Computed values

r²SCAN+rVV10 run on MgTiIn2 [P4/mmm] finished: largest atomic magnetic moment = 1.20 μ_B, net magnetization = 0.00 T, magnitude of the spin polarisation P at the Fermi energy = 0.00 %, FM stabilisation energy against the most favourable competing order = -50 meV per magnetic atom
r2SCAN run on ordered ZnSe0.8S0.2 [I-4, #82] finished: crystallographic density D_x = 5.08 g cm⁻³, ΔE vs. competing phases = 4 meV/atom, cohesive energy = 2.92 eV/atom
r²SCAN+U run on NiC2O4 [P2_1/c, #14] finished: crystallographic density D_x = 3.54 g cm⁻³, ΔE vs. competing phases = 88 meV/atom
isotropic Eliashberg theory in r²SCAN run on rock salt YSe finished: r2SCAN superconducting transition temperature from isotropic Eliashberg theory = 6.2 K; vs expt.: superconducting temperature 4 K (single crystal)
r2SCAN run on PbMg2O4 [Pbam, #55] finished: G = 42 GPa, tensile modulus = 116 GPa
r2SCAN run on (111)-oriented α-PbO2-type TiO2 surface finished: VBM depth below vacuum = 7.54 eV; vs expt.: TiO2 (anatase, I41/amd): ionisation energy 7.3 eV (valence band maximum relative to vacuum)
Boltzmann equation in r²SCAN run on Mg5CdS6 [C2/m, #12] finished: ratio of maximum to minimum directional lattice thermal conductivity at 300 K from the Boltzmann transport equation with the r2SCAN functional = 1.14, smallest principal value of the lattice thermal conductivity tensor at 300 K from the Boltzmann transport equation with r²SCAN = 4.18 W/mK, mean phonon Γ/ω at 300 K (r2SCAN BTE) = 2.39 %, orientation-averaged phonon thermal conductivity at 300 K from r²SCAN Boltzmann transport calculations = 4.42 W/mK, average lattice thermal conductivity at 300 K for a grain size of 20 nm (r2SCAN) = 2.46 W/mK
r²SCAN+rVV10 run on Cs2SiSe2S [C2/m, #12] finished: computed electronic band gap = 3.00 eV
Boltzmann equation in PET-MAD, on a structure that the potential relaxed and DFT didn't run on MgHfO3 [R-3, #148], temperature: 300 finished: ratio of coherences' conductivity κ_C to total lattice thermal conductivity at 300 K (Boltzmann equation, machine-learned force field) = 4.37 %, MLIP-BTE ratio of four-phonon to total scattering for heat-conducting modes at T = 300 K = 4.2 %, phonon MFP at 50% of cumulative κ_L at 300 K from the Boltzmann transport equation with an MLIP = 59.3 nm, MLIP lattice thermal conductivity in the a direction at 300 K from the phonon BTE = 8.43 W/mK, MLIP-based phonon thermal conductivity in the b direction at 300 K from Boltzmann transport theory = 8.43 W/mK, phonon thermal conductivity along the c axis at 300 K from the BTE with an ML potential = 8.68 W/mK
r2SCAN run on HoNiO3 [Pnma] finished: crystallographic density D_x = 8.71 g cm⁻³, ΔE vs. competing phases = -60 meV/atom, density of states at the Fermi energy = 0.12 per eV per atom
r2SCAN run on Pd [Fm-3m], (211) surface finished: vacuum work function = 4.96 eV; vs expt.: Pd (Fm-3m): work function 4.99 eV (Richardson value, thermionic emission)
the Boltzmann equation for a metal (r²SCAN, scaled by Ziman's formula, with PBEsol's spin-orbit correction) run on Sn2S3 [P-3m1, #164] finished: phonon-limited resistivity at 77 K from the Ziman formula (r2SCAN, including any spin-orbit correction) = 33.46 micro-ohm cm
r²SCAN+U+rVV10, at 300 K with vibrations run on CuMn3Br8 [C2/m] finished: r2SCAN+U volume at 300 K including vibrational effects = 26.82 Å³ per atom
r²SCAN+rVV10 run on K3SiTe3 [C2/m, #12] finished: net spin moment = 0.00 Bohr magnetons per atom
r2SCAN run on double perovskite Ca2FeIrO6 finished: volume = 11.3 Å³ per atom
r2SCAN run on zinc-blende BeSe [F-43m] finished: mean linear thermal expansion coefficient at 300 K within the full quasi-harmonic approximation (r2SCAN) = 7.9 10⁻⁶/K, degree of cancellation of the positive thermal expansivity contribution by negative-γ phonon modes at T = 300 K (r2SCAN meta-GGA) = 0.00 %
r²SCAN+rVV10 run on (10-12)-oriented LaAgZnAs2 surface [P3m1, #156] finished: γ_surf = 0.75 J m⁻²
r2SCAN run on SrRuO3 [Pnma], (120) surface finished: vacuum work function = 4.24 eV; vs expt.: SrRuO3 (Pnma): work function 5.3 eV
r2SCAN run on Ba6Pt2Zn [C2/m, #12] (remark: the magnetic order is undecided) finished: largest atomic magnetic moment = 0.10 μ_B, net magnetization = 0.02 T, magnitude of the spin polarisation P at the Fermi energy = 8 %
r²SCAN+rVV10 run on Sr2GaGeN [P2_1/m, #11] finished: crystallographic density D_x = 4.78 g cm⁻³, ΔE vs. competing phases = -53 meV/atom, cohesive energy = 4.00 eV/atom
r²SCAN+DMFT at 600 K with a fixed double counting, paramagnetic, with an assumed rate for phonons run on CrCo3As4 [Pm, #6] finished: ρ_DMFT(600 K) = 133.1 micro-ohm cm, Seebeck coefficient S of the paramagnetic phase at T = 600 K from DMFT = -10 uV/K
r²SCAN+rVV10 run on Li2CdGe [Fm-3m, #225] finished: bulk elastic modulus = 47 GPa
r²SCAN+U run on (001)-oriented ZnNiGeO4 surface [P4_122, #91] (remark: may be polar) finished: γ_surf = 1.70 J m⁻²
r²SCANh run on wurtsalt ZnZrN2 [P3m1] finished: optical permittivity ε_opt = 7.38, frequency of the softest optical mode at the Brillouin-zone center = 103 1/cm, highest optical phonon frequency for q → 0 including the nonanalytic term = 749 1/cm